| crystal | space group | theory | result |
|---|---|---|---|
| tetragonal LaRu2Si2B | P4/mmm, no. 123 | PET-OMat-S (machine-learned potential) | shear modulus (Hill average) 100.2 GPa; Young's modulus (Hill average) 247.6 GPa; elastic constant C11 343.6 GPa; elastic constant C12 99.01 GPa; elastic constant C13 63.18 GPa; elastic constant C33 280.8 GPa |
| Lu2Sn2O7 | C2/m | r2SCAN meta-GGA | volume 15.5 Å³ per atom |